Simulation summary

KInO2 (potassium indium oxide) (space group P6_3/mmc), biaxially strained by -1% in the (11-20) plane / r²SCAN+D4 / volume: 14.2 Å3/atom
Cd6BeS7 (space group R3m) / AM05 / effective mass of electrons: 0.15 m_e
AgSbF4 (space group P4/mmm) / TASK / calculated energy band gap: 3.13 eV
Ru-Rh compound RuRh3 (space group P6_3/mmc) / MVS / DOS near E_F (about ±0.2 eV): 1.445 states/eV per atom